formula; symmetry; system; theory; remark; E − EFM (FM-initialized reference) [meV per Mn atom]
cubic Mn3GaN; Pm-3m; spin-paired calculation; r²SCAN; doubtful: it includes the strain energy of another functional's geometry; 272.3
half-Heusler MnPdSb; F-43m; spins alternating (001) planes; AM05; doubtful: it includes the strain energy of another functional's geometry; 129.7
C14 ZrMn2; P63/mmc; no spin; GGA-PBE; doubtful: it includes the strain energy of another functional's geometry; 9.91
MnSe2; Pa-3; no spin; SCAN; -; 1138
trigonal SrMn2As2; P-3m1; spin-paired calculation; LDA; doubtful: it includes the strain energy of another functional's geometry; 104.7
wolframite-type MnWO4; -; spin-paired calculation; LDA; doubtful: it includes the strain energy of another functional's geometry; 357.9
hexagonal MnPdGe; P-62m; spin-paired calculation; revPBE; doubtful: it includes the strain energy of another functional's geometry; 1287
MnSO4; Cmcm; no spin; GGA-PBEsol; -; 2193
Y2Mn2O7; Fd-3m; spins alternating (001) planes; LDA+U; doubtful: it includes the strain energy of another functional's geometry; 13.82
hexagonal MnBi; P6_3/mmc; spin-paired calculation; r²SCAN; doubtful: it includes the strain energy of another functional's geometry; 1596
CsRbMnCl4; I4mm; no spin; PW91; doubtful: it includes the strain energy of another functional's geometry; 2733
cubic Mn3AlC; Pm-3m; opposite spins on successive (111) layers; rSCAN; doubtful: it includes the strain energy of another functional's geometry; -0.30
Mn2OS; R-3m; no spin; r²SCAN; doubtful: it includes the strain energy of another functional's geometry; 2008
hexagonal Mn6InSb; P-6m2; spin-paired calculation; MS2; doubtful: it includes the strain energy of another functional's geometry; 534.5
tetragonal CaMn2Pb2; I4/mmm; opposite spins on successive (110) layers; r²SCAN+rVV10; doubtful: it includes the strain energy of another functional's geometry; -2.62
hexagonal MnP2O7; P6_3/m; opposite spins on successive (0001) layers; PBE+U; doubtful: it includes the strain energy of another functional's geometry; 0.53